DFT results

| Formula | Space group | Theory | Result |
|---|---|---|---|
| Cs2LiScI6 | P-3m1 | r2SCAN+rVV10 | shortest Sc–I distance 2.88 Å; shortest Li–I distance 2.94 Å; shortest Cs–I distance 4.08 Å |
| Li2Nb4O11 | C2/m | r2SCAN+rVV10 | shortest Nb–O distance 1.73 Å; shortest Li–O distance 1.82 Å |
| Bi-2234 (Sr2Ca3Bi2Cu4O12) | - | r2SCAN+rVV10 | shortest Cu–O distance 1.88 Å; shortest Bi–O distance 2.03 Å; shortest Ca–O distance 2.43 Å; shortest Sr–O distance 2.60 Å |
| La6MnGe2S14 | P3 | r²SCAN | shortest Ge–S distance 2.18 Å; shortest Mn–S distance 2.62 Å; shortest La–S distance 2.87 Å |
| Ba3NbO6 | P1 | r²SCAN | shortest Nb–O distance 1.90 Å; shortest Ba–O distance 2.57 Å |
| ordered Ta1.8Nb0.2O5 | I-4 | r²SCAN | shortest Ta–O distance 1.83 Å; shortest Nb–O distance 1.84 Å |
| Li4Zn(NH2)6 | C2221 | r²SCAN | shortest N–H distance 1.02 Å; shortest Zn–N distance 2.04 Å; shortest Li–N distance 2.05 Å |
| RbLi2Ga2(BO3)3 | P2/c | r²SCAN | shortest B–O distance 1.33 Å; shortest Ga–O distance 1.83 Å; shortest Li–O distance 1.85 Å; shortest Rb–O distance 2.99 Å |